Q: What does HSE06 on r²SCAN geometries give for an In atom (with a share of the trapped electrons; neighbours O at 2.16, 2.17, 2.25, 2.30 and 2.39 Å; nearest metal In at 2.89 Å; 4.62 Å from the defect) at interstitial H (charge -1; as a hydroxyl; nearest metals Ga at 2.5 Å, In at 2.7 Å, In at 2.9 Å, In at 2.9 Å and In at 2.9 Å) in amorphous In-Ga-Zn-O (In:Ga:Zn = 10:1:1) (remark: such values missed their lab check, which had only other elements; a learned potential made the glass; metals trap two of the electrons, and in HSE06 such forms are almost never as stable as charge +1)?
A: The ¹¹⁵In NQCC (C_Q) is 164 MHz and the EFG asymmetry parameter η is 0.66.

Task: estimate the LAK on r²SCAN geometries result for an In atom (bonded to 5 O; 3.30 Å from the defect) at an O vacancy holding two H (charge +2; as one H on metal and a hydroxyl; the missing O was bonded to 1 In and 2 Zn; nearest metals Zn at 1.7 Å, In at 2.1 Å, Zn at 2.5 Å, In at 3.4 Å and In at 3.5 Å) in amorphous In-Zn oxide (In:Zn = 2:1) (remark: such values missed their lab check, which had only other elements; a learned potential made the glass).
Answer: ¹¹⁵In NQCC (C_Q) 180 MHz

Task: estimate the DFT (r2SCAN) result for an In atom (bonded to 7 O; 3.17 Å from the defect) at interstitial H (charge -1; as H on metal; nearest metals In at 1.9 Å, In at 2.0 Å, Ga at 2.7 Å, In at 3.2 Å and In at 3.2 Å) in amorphous In-Ga-O with In:Ga = 3:1 (remark: such values missed their lab check, which had only other elements; a learned potential made the glass; usually not the lowest form at this charge; includes a lasting rearrangement of the glass).
Answer: ¹¹⁵In NQCC (C_Q) 159 MHz and EFG asymmetry parameter η 0.69

Task: estimate the HSE06 on r²SCAN geometries result for an In atom (with a share of the trapped electrons; neighbours O at 2.20, 2.27, 2.37 and 2.40 Å; nearest metal Ga at 3.19 Å; 1.95 Å from the defect) at an O vacancy (charge 0; the missing O was bonded to 2 In and 2 Ga; nearest metals In at 2.0 Å, Ga at 2.0 Å, Ga at 2.4 Å, In at 2.9 Å and In at 3.4 Å) in amorphous In-Ga-O with In:Ga = 1:1 (remark: such values missed their lab check, which had only other elements; a learned potential made the glass).
Answer: ¹¹⁵In NQCC (C_Q) 170 MHz and EFG asymmetry parameter η 0.58

Task: estimate the HSE06 on r²SCAN geometries result for an In atom (bonded to 6 O; 3.77 Å from the defect) at an O vacancy (charge +2; the missing O was bonded to 1 In, 1 Ga and 1 Zn; nearest metals Ga at 2.1 Å, Zn at 2.1 Å, In at 2.2 Å, Ga at 3.1 Å and Ga at 3.3 Å) in amorphous In-Ga-Zn-O (In:Ga:Zn = 3:2:1) (remark: such values missed their lab check, which had only other elements; a learned potential made the glass; the sign means little, as η is near 1).
Answer: ¹¹⁵In NQCC (C_Q) 290 MHz

Task: estimate the HSE06 on r²SCAN geometries result for an In atom (bonded to 5 O at 2.06 to 2.20 Å) in amorphous In-Ga-Zn-O (In:Ga:Zn = 4:1:1) (melt-quench model no. 7, without defects) (remark: such values missed their lab check, which had only other elements; a learned potential made the glass).
Answer: ¹¹⁵In NQCC (C_Q) 379 MHz

Task: estimate the DFT (r2SCAN) result for an In atom (bonded to 6 O at 2.13 to 2.33 Å) in amorphous In-Zn-O with In:Zn = 5:1 (melt-quench model no. 4, without defects) (remark: such values missed their lab check, which had only other elements; a learned potential made the glass).
Answer: ¹¹⁵In NQCC (C_Q) 136 MHz and EFG asymmetry parameter η 0.72

Task: estimate the LAK on r²SCAN geometries result for an In atom (bonded to 4 O and 1 H; to 5 O without the defect; 2.36 Å from the defect) at an O vacancy holding two H (charge 0; as two H on metals; the missing O was bonded to 4 In; nearest metals In at 2.1 Å, In at 2.2 Å, In at 2.4 Å, In at 2.9 Å and In at 3.9 Å) in amorphous In2O3 (a-In2O3) (remark: such values missed their lab check, which had only other elements; a learned potential made the glass).
Answer: ¹¹⁵In NQCC (C_Q) -260 MHz

Q: What does DFT (r2SCAN) give for an In atom (bonded to 5 O; to 6 O without the defect; 2.33 Å from the defect) at an O vacancy (charge +2; the missing O was bonded to 1 In and 2 Ga; nearest metals Ga at 2.1 Å, Ga at 2.2 Å, In at 2.3 Å, Ga at 3.2 Å and In at 3.5 Å) in amorphous In-Ga-O with In:Ga = 2:1 (remark: such values missed their lab check, which had only other elements; a learned potential made the glass)?
A: The ¹¹⁵In NQCC (C_Q) is 319 MHz and the EFG asymmetry parameter η is 0.70.